First-principles data

r²SCAN on HSE06 geometries gives Ge on Ga's site next to Mn on Ga's site in wurtzite GaN (P63mc) (charge +1, spin 2, about C1 symmetry, nucleus: Mn with 4 N at 1.92 to 2.08 Å, part of the defect and with the most spin) (remark: transition-metal guests' couplings missed their lab check; the orbital term is left out, and may be large) a ⁵⁵Mn isotropic hyperfine coupling constant of -66.5 MHz and an A_aniso(⁵⁵Mn) (A∥ = A_iso + 2A_aniso) of -24.9 MHz.